Q: What does B3LYP-D4/C-PCM give for the second transition state in the aqueous cleavage of the Ta-O bond of TaO(OH)2-OTaO(OH)2 (a cluster model of Ta2O5) by two HF (3 further explicit waters, etchant at 1 mol/L, its parts already together, a path on which the metal first binds the new group; at this point: Ta-F forms)?
A: The Ta-O distance (bond to the leaving group) is 1.985 Å, the magnitude of the imaginary frequency is 108 cm-1, the Ta-F distance (forming bond) is 3.190 Å and the angle between the forming bond and the bond to the leaving group is 71 degrees.